First-principles data

[rev-vdW-DF2] Mo(NtBu)2(NMe2)2 adsorbed on Ru(0001), with a quarter layer of O in hcp hollows (2×2), coverage 0.57 per nm², intact: d_min(Mo_ads-Ru_surf) = 2.65 Å